Computed values

Crystal	System	Theory	Remark	Result
Cp adsorbed on N/Ti-terminated TiN(100)	-	rev-vdW-DF2	this method missed its lab check	formation energy relative to CH4(g) and H2(g) 4.79 eV
Ta(NH)Cl2 adsorbate on an ε-TaN(10-11) slab with N termination	-	RPBE//rev-vdW-DF2	the same calculation in rev-vdW-DF2 missed its lab check; some starts fell apart, so it may be short-lived	ΔE_f [Ta(s), HCl(g), NH3(g), H2(g) reference] -4.47 eV
interstitial hydrogen near the interface between Si4O5N2 and Si(001)	0.9 Å into the Si from interface 1, bonded to 1 N at charge +1, bonded to 1 Si at charge -1, Fermi level at the VBM of Si, against H2 molecules	HSE06	one site in one model; not checked against measurements	defect formation energy E_f for q = -1 1.85 eV
O-vacancy defect near the interface of an amorphous HfO2 film on amorphous Al2O3	3.1 Å into the amorphous Al2O3 from interface 2, at a site bonded to 3 Al, Fermi level at the VBM of amorphous HfO2, against O2 molecules	HSE06	one site in one model; the defect moves or rebonds away from this site; not converged with the cell's size; a lower structure may be missing; not checked against measurements	defect formation energy E_f for q = +2 -1.67 eV
interstitial O near the interface of amorphous Al2O3 on bixbyite In2O3(001)	1.9 Å into the amorphous Al2O3 from interface 2, bonded to 2 Al + 1 In at charge +2, bonded to 4 Al at charge -2, Fermi level at the VBM of bixbyite In2O3, against O2 molecules	HSE06	one site in one model; the defect moves or rebonds away from this site; its depth differs with its charge; not checked against measurements	defect formation energy E_f for q = +1 0.21 eV; defect formation energy E_f for q = -1 3.82 eV
H_i in a-Ga-Zn-O (Ga:Zn = 2:1)	mean over 8 sites with 1 Ga + 2 Zn around the hydroxyl's O, Fermi level at the conduction band minimum, against ½H2	HSE06	a learned potential made the glass; not checked against measurements	E^f (q = +1) 0.00 eV
CH3CNCH adsorbed on Ir(111)	-	r2SCAN+rVV10//rev-vdW-DF2	the same calculation in rev-vdW-DF2 missed its lab check	formation energy referenced to gas-phase CH4, NH3 and H2 3.41 eV
SiCl3 adsorbed on Si-terminated Mo3Si(110)	-	r2SCAN+rVV10//rev-vdW-DF2	the same calculation in rev-vdW-DF2 missed its lab check	formation energy referenced to gas-phase HCl, SiH4 and H2 -3.75 eV
substitutional N on the O site in amorphous Ga-Zn-O (Ga:Zn = 1:1)	at an O site originally bonded to Ga at 1.80 Å, Zn at 1.85 Å, Zn at 1.96 Å, Fermi level at the conduction band minimum, against ½N2 and ½O2	HISS	a learned potential made the glass; not checked against measurements, and a related check on crystals missed; a single hole may be bound too weakly; one site in one model	E^f (q = 0) 4.72 eV
SiHCl adsorbed at the Ru/Si-terminated (110) face of CsCl-type RuSi	-	optB88-vdW//rev-vdW-DF2	the same calculation in rev-vdW-DF2 missed its lab check	formation energy referenced to gas-phase SiH4, HCl and H2 -1.73 eV
one added water molecule (whole or as two hydroxyls) in amorphous In-Zn oxide (In:Zn = 1:1)	mean over sites beside voids, Fermi level at the conduction band minimum, against water vapour	DD-PBE0	a learned potential made the glass; not checked against measurements, and a related check on crystals missed; without dispersion	formation energy (charge 0, as two hydroxyls) -0.91 eV; formation energy (charge 0, as a whole molecule) -0.24 eV
nitrogen substituting for oxygen in amorphous Ga2O3	at an O site originally bonded to Ga at 1.79 Å, Ga at 1.86 Å, Ga at 1.98 Å, Fermi level at the conduction band minimum, against ½N2 and ½O2	HSE06	a learned potential made the glass; not checked against measurements, and a related check on crystals missed; a single hole may be bound too weakly; one site in one model	E^f (q = 0) 4.68 eV
CH2OH adsorbed on Mo(110) precovered with 10.7 F per nm²	1.12 nm² cell	RPBE//rev-vdW-DF2	the same calculation in rev-vdW-DF2 missed its lab check on clean surfaces; the layer rearranges into a higher form than its reference, and a lower one may exist; the layer has a lower arrangement that the search missed	formation energy referenced to gas-phase CH4, H2O and H2 1.60 eV; ΔΔE_ads vs. clean surface (positive = weaker binding) 0.27 eV
(O2)_i in amorphous In–Ga–Zn–O (In:Ga:Zn = 1:1:4)	at a site beside a void where it rests at charge 0 as a triplet O2 molecule, with O bonded to no metal, and O bonded to Zn at 2.30 Å, Fermi level at the conduction band minimum, against O2 gas	DD-PBE0	a learned potential made the glass; not checked against measurements, and a related check on crystals missed; without dispersion; one site in one model	E^f (q = -1) 0.10 eV
a-In-Ga-Zn-O (In:Ga:Zn = 1:4:1) containing an O_i defect	at a site where it rests at charge 0 as a peroxide ion, with O bonded to Ga at 1.85 Å, and O bonded to Ga at 1.87 Å, Ga at 2.26 Å, Fermi level at the conduction band minimum, against ½O2	HISS	a learned potential made the glass; not checked against measurements, and a related check on crystals missed; a single hole may be bound too weakly; one site in one model; includes a lasting rearrangement of the glass; a lower form of another sort isn't counted	E^f (q = -1) -0.21 eV
atomic C on O-precovered Rh(111) (6.0 O/nm²)	1.01 nm² cell	RPBE//rev-vdW-DF2	the same calculation in rev-vdW-DF2 missed its lab check on clean surfaces	formation energy relative to CH4(g) and H2(g) 2.22 eV; ΔΔE_ads vs. clean surface (positive = weaker binding) 0.46 eV